Co4Ni4AsP3 (I4mm) by r2SCAN → lattice parameter along the a axis 4.919 Å, unit cell dimension c 11.17 Å, crystal density 7.842 g cm⁻³, average nearest-neighbor distance 2.173 Å, minimum distance from As to its nearest neighbors 2.213 Å, longest As bond length in the first coordination shell 2.541 Å
Y$_{2}$SiS (R$\bar{3}$m) by HSE06 → N(E) within ~0.2 eV of E$_{F}$ 0.182 states/eV per atom, average Fermi velocity 5.579 10⁵ m/s, Voigt–Reuss–Hill shear modulus 46.33 GPa, VRH-averaged elastic modulus E 114.7 GPa, C11 122.4 GPa, C12 44.57 GPa
Ga$_{3}$V$_{2}$Ti (Cmmm), +2.4% uniaxial strain along [010] by PBEsol (remark: without LO-TO splitting) → maximum zone-center phonon frequency (no LO-TO splitting) 317 cm^-1
Mo2Si (I4/mcm) by mBEEF → N(E) within ~0.2 eV of E$_{F}$ 0.723 states/eV per atom
1T-TaS$_{2}$ by optB88-vdW → N(E) within ~0.2 eV of E$_{F}$ 0.541 states/eV per atom, average Fermi velocity 4.935 10⁵ m/s
HfK$_{2}$Cl$_{2}$I$_{4}$ (C2/m) by PBE0 (remark: without LO-TO splitting) → maximum zone-center phonon frequency (no LO-TO splitting) 294 cm^-1
BiTl$_{4}$ (P$\bar{3}$m1) by PBEsol (remark: without LO-TO splitting) → maximum zone-center phonon frequency (no LO-TO splitting) 82 cm^-1
Cu$_{2}$RuW (Amm2) by r2SCAN → bulk resistivity at room temperature 53 μΩ-cm
MnCoNiMg (F-43m) by MS-PBEl → N(E) within ~0.2 eV of E$_{F}$ 0.772 states/eV per atom, average Fermi velocity 2.418 10⁵ m/s, degree of spin polarisation around E$_{F}$ -18.70 %, maximum site-projected spin moment 3.335 μ_B
MgSn2 (C2/m) by optB86b-vdW → computed VBM–CBM gap 0.0 eV
ZnLaGe (P6/mmm) by MACE-MPA-0 (machine-learned potential) → lowest optical phonon frequency at Γ (imaginary shown as negative) 56.20 cm^-1
Fe4GaZn (P-1) by r2SCAN → lattice parameter along the a axis 4.092 Å, unit cell dimension b 4.825 Å, unit cell dimension c 4.803 Å, crystal density 8.140 g cm⁻³, average nearest-neighbor distance 2.480 Å, average distance from Zn to its 14 nearest neighbors 2.670 Å
FeCo2AlC (P4/mmm), +2% biaxial strain in the (100) plane, other dimensions held by LDA → computed VBM–CBM gap 0.0 eV
In2Ga4AsP3Bi2 (C2) by PBEsol → N(E) within ~0.4 eV of E$_{F}$ 0.131 states/eV per atom, maximum zone-centre phonon frequency ω$_{max}$ of the modelled cell 321.4 cm^-1
1T-SnS$_{2}$, -4.5% biaxial strain in the (0001) plane, other dimensions held by TASK → computed minimum direct band gap 2.755 eV; vs expt.: unstrained SnS2 (CdI2 type (C6), P-3m1): smallest direct gap 2.88 eV (direct transition, optical absorption)
PdSrH$_{6}$ (R$\bar{3}$m), -2.25% uniaxial strain along [0001] by r2SCAN → average Poisson strain 0.503 %
BaSrPtBr (P21/m) by HSE06 → N(E) within ~0.2 eV of E$_{F}$ 0.298 states/eV per atom, Voigt–Reuss–Hill shear modulus 12.50 GPa, VRH-averaged elastic modulus E 32.87 GPa, Poisson's ratio (Hill) 0.315, polycrystalline P-wave velocity 2.715 km/s, v$_{t}$ (polycrystal) 1.411 km/s
TiZrN$_{2}$O (C2/m) by PBEsol → V/N 12 Å³ per atom
SiGe$_{9}$ (I$\bar{4}$m2), +1.6% uniaxial strain along [110], other dimensions held by PET-OMAD-S (machine-learned potential) → E$_{strained}$ − E$_{unstrained}$ 1.912 meV atom⁻¹, applied uniaxial stress (σ > 0 for tension) 1.687 GPa
ZnLi$_{2}$Cl$_{2}$Br$_{2}$ (Cmmm) by r2SCAN → ε(0) 12
CoPd$_{5}$ (P4/mmm), on the lattice of Rh5Co by PBEsol → net magnetic moment μ 0.0 μB/atom
AuCo$_{3}$Ca$_{2}$ (R$\bar{3}$m), +2% biaxial strain in the (10-10) plane by r2SCAN → N(E) within ~0.2 eV of E$_{F}$ 0.585 states/eV per atom, degree of spin polarisation around E$_{F}$ -57.17 %, maximum site-projected spin moment 1.714 μ_B, E$_{strained}$ − E$_{unstrained}$ 6.147 meV atom⁻¹, avg. in-plane stress (+ = tension) 2.750 GPa
TiGeO$_{4}$ (I$\bar{4}$m2) by mBEEF → E$_{form}$ -2.6 eV/atom
AlGa$_{2}$ZnBa (I$\bar{4}$m2), +2% uniaxial strain along [001] by LDA → N(E) within ~0.2 eV of E$_{F}$ 0.302 states/eV per atom, E$_{strained}$ − E$_{unstrained}$ 1.787 meV atom⁻¹, applied uniaxial stress (σ > 0 for tension) 1.403 GPa
Zn$_{2}$SrP$_{2}$ (P$\bar{3}$m1), at 6 GPa by PET-MAD-S 1.6 (machine-learned potential) → V/N 19 Å³ per atom
InSrO$_{6}$I (P312), on the lattice of RaInO6I by r2SCAN+D3(BJ)-ATM (remark: without LO-TO splitting) → maximum zone-center phonon frequency (no LO-TO splitting) 654 cm^-1
Cu$_{4}$YLi (F$\bar{4}$3m) by LDA → V/N 14 Å³ per atom
AgHg2InSe3S (Cm) by HSE06 → V/N 28 Å³ per atom
LuSi (Cmcm), on the lattice of HfSi by WC (remark: doubtful) → average Fermi velocity 4.192 10⁵ m/s
FeC$_{2}$N$_{2}$S$_{2}$ (C2/m), +1.5% uniaxial strain along [100], other dimensions held by rVV10 (remark: not the ground state) → lowest optical phonon frequency at Γ (imaginary shown as negative) 117.2 cm^-1
TiAlO3 (R-3) by MACE-MPA-0 (machine-learned potential) → V/N 10 Å³ per atom
LiLa2FeO6 (R-3) by r2SCAN (remark: not the ground state; without LO-TO splitting) → maximum zone-center phonon frequency (no LO-TO splitting) 701 cm^-1